Calculated properties

| crystal | symmetry | functional | result |
|---|---|---|---|
| gadolinium iridium boride GdIrB4 | Cmmm, #65 | r2SCAN | largest atomic magnetic moment 6.93 μB; J_s 0.00 T; spin polarization ratio at the Fermi energy (absolute value) 0.0 %; ferromagnetic stabilization energy relative to the lowest competing magnetic order -6 meV per magnetic atom |
| Ba3CaNd2Zn12 intermetallic | Imm2, #44 | r2SCAN | formation energy from the elements -0.31 eV per atom |
| Ca2Fe2O5 | C2 | a study of an altermagnet's splitting in HSE06 (with r²SCAN+U+rVV10's k-mesh correction) | mean altermagnetic spin-splitting energy calculated with the HSE06 hybrid functional 0.080 eV |
| LaNiAl4 intermetallic | Cmcm, #63 | PBE | formation energy from the elements -0.54 eV per atom |